Calculated properties

G0W0@ωB97X-D3(BJ)//ωB97X-D3(BJ) run on gaseous Mg(NH2)(OiPr), name: amido(isopropoxo)magnesium (remark: not checked against measurements) finished: binding energy of occupied level 8, counted from the highest, with levels of like energy grouped = 15.1 eV, binding energy of occupied level 9, counted from the highest, with levels of like energy grouped = 15.4 eV, binding energy of occupied level 10, counted from the highest, with levels of like energy grouped = 15.8 eV, binding energy of occupied level 11, counted from the highest, with levels of like energy grouped = 18.9 eV, binding energy of occupied level 12, counted from the highest, with levels of like energy grouped = 22.1 eV, binding energy of occupied level 13, counted from the highest, with levels of like energy grouped = 23.9 eV
G0W0@ωB97X-D3(BJ)//ωB97X-D3(BJ) run on gaseous AlH3(NCMe), name: (acetonitrile)trihydridoaluminium (remark: not checked against measurements) finished: binding energy of occupied level 8, counted from the highest, with levels of like energy grouped = 30.6 eV